First-principles data

orthorhombic chromium uranium technetium oxide (Cr₂UTcO₈) (Cmmm, #65) | hybrid DFT (HSE06) | calculated E_gap: 1.28 eV
monoclinic lanthanum aluminium oxide (C2/c, #15) | DFT (r2SCAN) | m_e*: 3.80 mₑ
Sr3In2Sn4 (C2/m) | DFT (r2SCAN) | elastic modulus c44: 14.9 GPa | elastic modulus c55: 19.7 GPa | elastic modulus c66: 29.4 GPa | elastic modulus c15: -0.3 GPa | elastic modulus c25: -4.8 GPa | elastic modulus c35: -5.1 GPa
RaCaAs2 (P-6m2) | r2SCAN+rVV10 | nearest-neighbour spacing d(As–As): 2.51 Å | nearest-neighbour bond length d(Ca–As): 3.04 Å | nearest-neighbour bond length d(Ra–As): 3.43 Å
Y3Pd2In (P4/mmm) | DFT (r2SCAN) | absorption cross section per unit volume of a small sphere in water from 400 to 700 nm: 22 μm²/μm³ | absorption cross section per unit volume of a small sphere in water from 700 to 1350 nm: 8.2 μm²/μm³
tetragonal intermetallic ZrRh₄Sn₆ (I4̄2m, #121) | DFT (r2SCAN) | Sn 5p PDOS per atom integrated over occupied states: 2.5 | occupied Sn 5p band centre relative to E_F: -3.66 eV
monoclinic MgCm₂IrO₆ (P2₁/c, #14) | DFT (r2SCAN) | O 2p PDOS per atom integrated over occupied states: 4.9 | occupied O 2p band centre relative to E_F: -4.10 eV
Sr2GaSnAs (P21/m) | r2SCAN+rVV10 | atomic volume: 31.2 A^3/atom
Ba2Pd4PtSb3 (P-4m2) | DFT (r2SCAN) | enthalpy of formation: -0.76 eV per atom
Na3LiZn2H8 (P-3m1) | DFT (r2SCAN) | Zn 3d PDOS per atom integrated over occupied states: 10 | centre of gravity of the occupied Zn 3d states with respect to the top of the valence band: -5.41 eV | H 1s PDOS per atom integrated over occupied states: 1.6 | centre of gravity of the occupied H 1s states with respect to the top of the valence band: -2.09 eV
orthorhombic barium manganese sulfide (Ba₂MnS₄) (Pnma, #62) | r2SCAN+rVV10 | enthalpy of formation: -1.72 eV per atom
Ti2RuB2 (P4/mbm) | DFT (r2SCAN) | reflectance at 450 nm: 56 % | reflectance at 550 nm: 54 % | reflectance at 633 nm: 57 % | reflectance at 650 nm: 57 %